Calculated properties

Crystal  System  Theory  Result
first intermediate on the OH⁻ route, with N(CH3)4⁺, for aqueous cleavage of the Ge–Si bond of GeH2(OH)–SiH3 (cluster model of SiGe)  3 further explicit waters, etchant at 1 mol/L, its parts already together, associative path; at this point: adduct  B3LYP-D4/C-PCM  d(Ge–Si) for the bond to the leaving group 2.385 Å
transition state 1 of the Ge(SiH3)(OH)2-SiH3 + OH⁻ reaction in water (Ge–Si scission, cluster model of SiGe)  1 further explicit water, etchant at 1 mol/L, associative path; at this point: Ge-O forms and H transfer  B3LYP-D4/C-PCM  d(Ge–Si) for the bond to the leaving group 2.391 Å; absolute value of the imaginary frequency 667 1/cm; forming Ge–O bond distance 2.773 Å; angle between the incoming and leaving groups at the reaction center 75 degrees
transition state in the aqueous cleavage of the Ge-Si bond of GeH(SiH3)2-SiH3 (a cluster model of SiGe) by water (helped by H3PO4)  3 further explicit waters, etchant at 1 mol/L, direct path with no adduct; at this point: Ge-O forms, Ge-Si breaks and 2 H transfers  B3LYP-D4/C-PCM  d(Ge–Si) for the bond to the leaving group 3.296 Å; absolute value of the imaginary frequency 1005 1/cm; forming Ge–O bond distance 1.996 Å; angle between the incoming and leaving groups at the reaction center 176 degrees
SiGe model cluster Ge(SiH3)(OH)2-SiH3 at the third transition state of its germanium–silicon bond cleavage by HF in aqueous medium  6 further explicit waters, etchant at 1 mol/L, associative path; at this point: 2 H transfers  B3LYP-D4/C-PCM  d(Ge–Si) for the bond to the leaving group 4.114 Å; absolute value of the imaginary frequency 1155 1/cm
transition state in the aqueous cleavage of the Ge-Si bond of Ge(SiH3)2(OH)-SiH3 (a cluster model of SiGe) by water (helped by H3PO4)  3 further explicit waters, etchant at 1 mol/L, direct path with no adduct; at this point: Ge-O forms, Ge-Si breaks and 2 H transfers  B3LYP-D4/C-PCM  d(Ge–Si) for the bond to the leaving group 3.545 Å; absolute value of the imaginary frequency 506 1/cm; forming Ge–O bond distance 1.884 Å; angle between the incoming and leaving groups at the reaction center 157 degrees
second intermediate in the aqueous oxidation of the Ge-Si bond of Ge(OH)F2-SiH3 (a cluster model of SiGe) by HO2⁻  3 further explicit waters, etchant at 1 mol/L, multistep oxidation; at this point: with the bond broken and nothing in its place  B3LYP-D4/C-PCM  d(Ge–Si) for the bond to the leaving group 5.181 Å
second TS of aqueous Ge–Si bond scission by the HF/H3O⁺ pair in Ge(OH)3-SiH3 (a molecular model of SiGe)  3 further explicit waters, etchant at 1 mol/L, its parts already together, associative path; at this point: Ge-Si breaks and 3 H transfers  B3LYP-D4/C-PCM  d(Ge–Si) for the bond to the leaving group 3.468 Å; absolute value of the imaginary frequency 114 1/cm